A sheet of TaVSn2S8 was studied in WC (remark: doubtful: it includes the strain energy of another functional's geometry), where its mixing enthalpy ΔH_mix with respect to VSnS4 and TaSnS4 in the same 2D structure equals -11.79 meV atom⁻¹.